## Sc₃Zn₂In(1 1 0) surface (P4/mmm), 11.7 Å film
DFT-HSE06 results
calculated band gap: 0.00 eV

## La₂Pd₄InAl (P3̄m1)
rSCAN results
density of states within about 0.4 eV of the Fermi level: 0.522 states/eV per atom

## Ni₇Cu₂(101̄0) surface (P6̄2m), 11.7 Å film
BEEF-vdW results
magnetic moment: 0.44 μB/atom

## AgCu₂Al₂ (P4/mbm), neutral Al-on-Ag antisite, 40-atom cell
DFT-r2SCAN results
density of states within about 0.4 eV of the Fermi level: 0.272 states/eV per atom